Nb2N (P-31m), Cr migration by the vacancy mechanism, on Nb's site, paired with a vacancy of Nb by RPBE on r2SCAN geometries (remark: not checked against measurements; activation energies built on it missed their lab check) → in-plane migration barrier, (001) plane 2.67 eV, upper-bound activation energy for migration in three dimensions 3.23 eV, maximum saddle-point energy of the dopant-moving jumps, with the lowest dopant–vacancy pair as zero 2.67 eV
methyl-terminated OSG (SiCOH) with Me/Si = 1.0 (Si22C22O33H66 cell), reaction Si-CH3 + CH3OH → Si-OCH3 + CH4 of one molecule with one Si-CH3 bond, scissile bond of 1.84 Å chosen to give a low-energy transition structure, attacked Si center bearing 3 O and 1 C, departing C bearing 3 H and 1 Si, angled 111°, 111° and 112° from that bond by rev-vdW-DF2 on r2SCAN+rVV10 geometries (remark: barely checked against measurements; the glass is a bond-switching model; probably about 0.2 eV too low, to judge by coupled cluster on molecules) → reaction barrier measured from the free molecule and the empty glass 1.45 eV, barrier height from the molecule's lowest-energy configuration adjacent to the bond 1.99 eV